Simulation summary

9R-BaMnO3 [R-3m], (10-14) surface, ending in half a plane of O over Mn, from the bulk band edges
functional: r2SCAN+U
EA: 3.75 eV

Hf2NiRuSb2 [I-42d, tetragonal], (001) face, terminated by Ni (out of NiRu) over Hf2Sb2, from the bulk band edges
functional: HSE06 hybrid DFT
EA: 3.45 eV

ordered Sc0.125Ga0.875N [Cm, monoclinic], (001) face, terminated by Ga2N2 over Ga2N2 and ScGaN2, from the bulk band edges
functional: r2SCAN meta-GGA
EA: 3.39 eV

CaY2Se2S2 [P2/m], (001) surface, ending in half a plane of Ca over Se, from the bulk band edges
functional: r2SCAN+rVV10
EA: 1.87 eV